Calculated properties

Cr3RuAl4 [P4/mmm, No. 123] by DFT (r2SCAN) -> near-Fermi-level density of states (DOS, window half-width ≈ 0.2 eV) 0.326 states/eV per atom, spin polarization around the Fermi energy -50.90 %, largest local spin magnetic moment μ_spin 3.146 μB